cubic AlPt in P2_13, #198, freestanding [111]-oriented nanowire, 0.75 nm in diameter,, Al13Pt13 per period, 26 atoms in total by RPBE on rescaled r2SCAN geometries (remark: not checked against measurements; partly reconstructed from the ideal cut) → per-atom excess energy E_exc vs. bulk (0 K) 0.828 eV/atom, effective surface energy γ_eff at 0 K (excess energy per nominal area) 1.68 J/m^2
cubic rhodium in Fm-3m, #225, freestanding [100]-oriented nanowire, 0.64 nm in diameter,, 9 atoms per unit cell by r²SCAN (remark: not checked against measurements; magnetic here, unlike the bulk, perhaps spuriously) → per-atom excess energy E_exc vs. bulk (0 K) 1.516 eV/atom, effective surface energy γ_eff at 0 K (excess energy per nominal area) 2.84 J/m^2
tetragonal tungsten disilicide in I4/mmm, #139, suspended (110)-oriented film, 1.82 nm in thickness,, 8-layer slab by PBEsol on rescaled r2SCAN geometries (remark: not checked against measurements) → per-atom excess energy E_exc vs. bulk (0 K) 0.236 eV/atom, effective surface energy γ_eff at 0 K (excess energy per nominal area) 2.57 J/m^2
cubic cobalt monosilicide in P2_13, #198, suspended (100)-oriented film, 1.1 nm in thickness,, 20-atomic-layer slab, Co/Si termination on both sides, each cut 1.32 Å above the adjacent Co/Si layer by PBEsol on rescaled r2SCAN geometries (remark: not checked against measurements) → per-atom excess energy E_exc vs. bulk (0 K) 0.360 eV/atom, effective surface energy γ_eff at 0 K (excess energy per nominal area) 3.00 J/m^2
tetragonal niobium phosphide in I4_1md, #109, suspended (112)-oriented film, 0.66 nm in thickness,, asymmetric slab of 6 atomic layers, Nb-terminated top surface by r²SCAN (remark: not checked against measurements; magnetic here, unlike the bulk, perhaps spuriously) → per-atom excess energy E_exc vs. bulk (0 K) 0.659 eV/atom, effective surface energy γ_eff at 0 K (excess energy per nominal area) 2.15 J/m^2
RhAl in Pm-3m, free-standing 0.98 nm diameter [110] nanowire, 24 atoms per repeat, as Al12Rh12 by RPBE on rescaled r2SCAN geometries (remark: not checked against measurements) → per-atom excess energy E_exc vs. bulk (0 K) 0.711 eV/atom, effective surface energy γ_eff at 0 K (excess energy per nominal area) 2.05 J/m^2
tetragonal tantalum arsenide in I4_1md, #109, freestanding [110]-oriented nanowire, 0.8 nm in diameter,, Ta7As7 per period, 14 atoms in total by PBEsol on rescaled r2SCAN geometries (remark: not checked against measurements; partly reconstructed from the ideal cut) → per-atom excess energy E_exc vs. bulk (0 K) 0.719 eV/atom, effective surface energy γ_eff at 0 K (excess energy per nominal area) 1.34 J/m^2
cubic rhodium silicide in P2_13, #198, suspended (111)-oriented film, 1.08 nm in thickness,, asymmetric slab of 16 atomic layers, Rh-terminated top surface cut 0.81 Å above the next Si layer by PBEsol on rescaled r2SCAN geometries (remark: not checked against measurements) → per-atom excess energy E_exc vs. bulk (0 K) 0.325 eV/atom, effective surface energy γ_eff at 0 K (excess energy per nominal area) 2.20 J/m^2
hexagonal molybdenum phosphide in P-6m2, #187, suspended (0001)-oriented film, 1.11 nm in thickness,, 7-layer slab, P-terminated on both sides by PBEsol on rescaled r2SCAN geometries (remark: not checked against measurements) → excess energy with respect to bulk at 0 K with black P as the reference for surplus atoms 0.224 eV/atom, surface energy per nominal area at 0 K (excess atoms referenced to black phosphorus) 1.40 J/m^2
cubic tungsten in Im-3m, #229, freestanding [110]-oriented nanowire, 0.43 nm in diameter,, 4 atoms per unit cell by PBEsol on rescaled r2SCAN geometries (remark: not checked against measurements) → per-atom excess energy E_exc vs. bulk (0 K) 3.454 eV/atom, effective surface energy γ_eff at 0 K (excess energy per nominal area) 3.73 J/m^2
cubic nickel disilicide in Fm-3m, #225, freestanding [110]-oriented nanowire, 1.97 nm in diameter,, Ni30Si59 per period, 89 atoms in total by RPBE on rescaled r2SCAN geometries (remark: not checked against measurements) → formation energy per atom relative to the bulk compound at 0 K (chemical potential of excess atoms taken from nickel metal) 0.189 eV/atom, 0 K surface excess energy per nominal area with a metallic Ni reservoir for off-stoichiometric atoms 1.11 J/m^2
hexagonal tungsten carbide in P-6m2, #187, freestanding [10-10]-oriented nanowire, 0.46 nm in diameter,, W4C4 per period, 8 atoms in total by r²SCAN (remark: not checked against measurements; partly reconstructed from the ideal cut) → per-atom excess energy E_exc vs. bulk (0 K) 2.157 eV/atom, effective surface energy γ_eff at 0 K (excess energy per nominal area) 3.79 J/m^2
cubic iridium in Fm-3m, #225, freestanding [110]-oriented nanowire, 1.24 nm in diameter,, 23 atoms per unit cell by RPBE on rescaled r2SCAN geometries (remark: not checked against measurements) → per-atom excess energy E_exc vs. bulk (0 K) 0.723 eV/atom, effective surface energy γ_eff at 0 K (excess energy per nominal area) 2.47 J/m^2
orthorhombic nickel monosilicide in Pnma, #62, freestanding [100]-oriented nanowire, 1.5 nm in diameter,, Ni38Si38 per period, 76 atoms in total by r²SCAN (remark: not checked against measurements) → per-atom excess energy E_exc vs. bulk (0 K) 0.363 eV/atom, effective surface energy γ_eff at 0 K (excess energy per nominal area) 1.83 J/m^2
NbAs in I41md, free-standing 0.8 nm diameter [110] nanowire, 14 atoms per repeat, as Nb7As7 by PBEsol on rescaled r2SCAN geometries (remark: not checked against measurements; partly reconstructed from the ideal cut) → per-atom excess energy E_exc vs. bulk (0 K) 0.861 eV/atom, effective surface energy γ_eff at 0 K (excess energy per nominal area) 1.59 J/m^2
RuSi in Pm-3m, free-standing 0.82 nm thick (110) film, 4 atomic layers by PBEsol on rescaled r2SCAN geometries (remark: not checked against measurements) → per-atom excess energy E_exc vs. bulk (0 K) 0.365 eV/atom, effective surface energy γ_eff at 0 K (excess energy per nominal area) 1.95 J/m^2
Mo2N in I41/amd, free-standing 0.37 nm thick (101) film, 6 atomic layers, both faces Mo-terminated and cut 0.94 Å above the next Mo/N layer by RPBE on rescaled r2SCAN geometries (remark: not checked against measurements) → per-atom excess energy E_exc vs. bulk (0 K) 1.016 eV/atom, effective surface energy γ_eff at 0 K (excess energy per nominal area) 2.52 J/m^2
hexagonal tantalum nitride in P-6m2, #187, freestanding [0001]-oriented nanowire, 0.87 nm in diameter,, Ta8N8 per period, 16 atoms in total by PBEsol on rescaled r2SCAN geometries (remark: not checked against measurements) → per-atom excess energy E_exc vs. bulk (0 K) 0.903 eV/atom, effective surface energy γ_eff at 0 K (excess energy per nominal area) 2.96 J/m^2
Cu in Fm-3m, free-standing 1.02 nm diameter [110] nanowire, 18 atoms per repeat by RPBE on rescaled r2SCAN geometries (remark: not checked against measurements) → per-atom excess energy E_exc vs. bulk (0 K) 0.372 eV/atom, effective surface energy γ_eff at 0 K (excess energy per nominal area) 1.26 J/m^2
hexagonal cobalt in P6_3/mmc, #194, freestanding [0001]-oriented nanowire, 0.58 nm in diameter,, 10 atoms per unit cell by r2SCAN on rescaled PBEsol geometries (remark: not checked against measurements) → per-atom excess energy E_exc vs. bulk (0 K) 1.247 eV/atom, effective surface energy γ_eff at 0 K (excess energy per nominal area) 2.74 J/m^2
cubic aluminum in Fm-3m, #225, suspended (110)-oriented film, 0.71 nm in thickness,, 5-layer slab by RPBE on rescaled r2SCAN geometries (remark: not checked against measurements) → per-atom excess energy E_exc vs. bulk (0 K) 0.255 eV/atom, effective surface energy γ_eff at 0 K (excess energy per nominal area) 0.87 J/m^2
CoAl in Pm-3m, free-standing 0.93 nm diameter [110] nanowire, 24 atoms per repeat, as Al12Co12 by PBEsol (remark: not checked against measurements) → per-atom excess energy E_exc vs. bulk (0 K) 0.885 eV/atom, effective surface energy γ_eff at 0 K (excess energy per nominal area) 2.92 J/m^2
TaP in I41md, free-standing 0.98 nm diameter [100] nanowire, 16 atoms per repeat, as Ta8P8 by r²SCAN (remark: not checked against measurements; magnetic here, unlike the bulk, perhaps spuriously) → per-atom excess energy E_exc vs. bulk (0 K) 0.978 eV/atom, effective surface energy γ_eff at 0 K (excess energy per nominal area) 2.44 J/m^2
cubic tantalum in Im-3m, #229, suspended (110)-oriented film, 1.87 nm in thickness,, 8-layer slab by r²SCAN (remark: not checked against measurements) → per-atom excess energy E_exc vs. bulk (0 K) 0.307 eV/atom, effective surface energy γ_eff at 0 K (excess energy per nominal area) 2.54 J/m^2